Y4As2S3 [P-6m2] by PBEsol -> unit-cell edge length a 8.165 Å, c-axis lattice parameter 3.841 Å
CsNaH2O2 [Pm], neutral O vacancy (6-fold site), 48-atom cell, from the pure elements by SevenNet-0 (machine-learned potential) -> energy of formation 3.64 eV
ThOS (thorium oxysulfide) [P4/nmm], (100) facet, 9.8-Å-thick slab by PET-MAD-S 1.6 (machine-learned potential) -> surface energy per unit area 1.18 J m-2
cesium rubidium platinum chloride CsRb3Pt2Cl12 [P-4m2] by r2SCAN -> density 3.909 g/cm³, mean nearest-neighbour (NN) spacing 2.607 Å, unit-cell edge length a 7.131 Å, c-axis lattice parameter 10.07 Å, average nearest-neighbor distance around Cs (CN = 12) 3.599 Å, average nearest-neighbor distance around Rb (CN = 12) 3.558 Å
B20 CoSi [P213], (001) surface, 8.8 Å film by PET-OMAD-S+D3(BJ) (machine-learned potential) -> surface energy per unit area 3.10 J m-2
Ge2SeTe [P3m1], neutral Ge vacancy defect (site 6 of 6), 36-atom simulation cell by r2SCAN (remark: doubtful: the result may have an error that comes from the set-up or the analysis) -> average outward displacement of the defect's nearest neighbors 0.009 Å
B6N3AsP2 [P31m] by PBE (remark: doubtful) -> me* 0.49 m_e
Hf4CN [Cmmm] by PBE -> ΔEf -0.97 eV atom⁻¹
(11-20)-oriented ScTiCN surface [R3m], 9.4-Å-thick slab by PBE (remark: doubtful) -> density of states within about 0.2 eV of the Fermi energy 0.107 states/eV per atom
SnPtSSe3 [P3m1], neutral S vacancy defect, 24-atom simulation cell by PBE+D3(BJ) -> average outward displacement of the defect's nearest neighbors -0.008 Å, largest displacement of a host atom 0.718 Å
antifluorite lithium sulfide, neutral H at an interstitial site, 48-atom simulation cell by r2SCAN (remark: doubtful: differences from other cells or methods may come from unequal k-meshes, smearings or other settings) -> maximum local spin moment 0.601 μB
platinum palladium sulfide PtPdS4 [P2/m] by PBE -> theoretical band gap 0.00 eV
Si6Ge5Sn [P3m1], substitutional B impurity at the Si site (site 3 of 6), 1-in-18 replacement by PBEsol -> unit-cell edge length a 3.923 Å, c-axis lattice parameter 19.47 Å, avg. dopant–NN distance (4 neighbors) 2.120 Å, change in cell volume per atom -2.353 %
(100)-oriented TaNbAsP surface [Imm2], 5.1-Å-thick slab by PBE -> mean nearest-neighbour (NN) spacing 2.494 Å, slab thickness between the outermost nuclei 3.706 Å, shortest interatomic contact 2.360 Å
SrNi2Ge2 [I4/mmm], (101) surface, 3.8 Å film by optB88-vdW (remark: doubtful: it includes the strain energy of another functional's geometry) -> surface energy per unit area 1.08 J m-2
enargite Cu3AsS4, substitutional Pd impurity at the Cu site (site 1 of 2), 1-in-12 replacement by PBEsol -> theoretical gap between the highest occupied and lowest unoccupied levels 0.000 eV
FeNiB2 [Pmc21] by LDA (remark: doubtful) -> density of states within about 0.2 eV of the Fermi energy 0.243 states/eV per atom
Ba2TiSnO6 [P4mm] by rigid-ion Morse (force field) (remark: doubtful) -> atomic volume 13.4 Å³/atom
MnP-type NiSi [Pnma], (001) surface, 14.0 Å film by PBE -> mean nearest-neighbour (NN) spacing 2.284 Å, slab thickness between the outermost nuclei 12.62 Å, shortest interatomic contact 2.256 Å
ZrGe (zirconium monogermanide) [P6_3/mmc] by PBEsol -> ΔEf -0.61 eV atom⁻¹
SiSn [Pmma] by r2SCAN -> atomic volume 26.9 Å³/atom
copper aluminum indium oxide Cu3AlIn2O6 [C2/m] by PBEsol -> polycrystalline shear modulus in the Voigt-Reuss-Hill approximation 49.79 GPa, polycrystalline Young's modulus (Hill) 134.4 GPa, highest zone-center phonon frequency of the computed cell 690.3 cm^-1, mixing energy relative to CuInO2 and CuAlO2 in the R-3m structure 28.01 meV per atom
gallium aluminum nitride Ga7AlN8 [Cm], substitutional Si impurity at the N site (site 2 of 6), 1-in-24 replacement by LDA (remark: doubtful: it includes the strain energy of another functional's geometry) -> substitutional energy 6.17 eV
Zn2HfSnO6 [R3] by PBE -> unit-cell edge length a 5.337 Å, c-axis lattice parameter 14.37 Å
cobalt nickel sulfide CoNi2S4 [I4_1/amd] by PBE -> density of states within about 0.4 eV of the Fermi energy 0.561 states/eV per atom
(100)-oriented intermetallic WMo surface [Cmmm], 9.4-Å-thick slab by PBEsol -> electron work function 4.14 eV
LuB2C2 [P4/mbm] by r2SCAN -> density of states within about 0.4 eV of the Fermi energy 0.153 states/eV per atom, polycrystalline shear modulus in the Voigt-Reuss-Hill approximation 130.2 GPa, polycrystalline Young's modulus (Hill) 318.7 GPa, c11 547.0 GPa, c12 253.0 GPa, c13 29.81 GPa
rhombohedral antimony selenide [R-3m], ultrathin sheet, layer number N = 1 by LDA -> conduction band minimum below the vacuum level 5.19 eV; vs experiment: Sb2Se3 (Pnma): electron affinity = 4.15 eV
WMo3S4Se4 [P3m1], neutral Mo vacancy defect (next to 6 Se), 36-atom cell, chemical potentials of the pure elements by MACE-MPA-0 (machine-learned potential) (remark: doubtful: it includes the strain energy of another functional's geometry) -> energy of formation 3.36 eV
In2GaAs2Sb [P3m1], (11-20) surface, 4.3 Å film by PBEsol -> conduction band minimum below the vacuum level 3.74 eV
SnSiGe2 [Cm] by PBE -> bulk modulus 57 GPa
indium gallium selenide In5GaSe6, ultrathin sheet by PBE+D3(BJ) (remark: doubtful) -> conduction band minimum below the vacuum level 4.26 eV